DFT results

| formula | space group | system | theory | substitution energy E_sub [eV] |
|---|---|---|---|---|
| cubic Ta6AuAg | Pm-3, no. 200 | Cd_{Ag}, 1 in 4 | SevenNet-l3i5 (machine-learned potential) | -0.24 |
| In4As3P | P-43m | Ge substituting for P, 1 in 4 | PET-OMat-S+D3(BJ) (machine-learned potential) | 1.04 |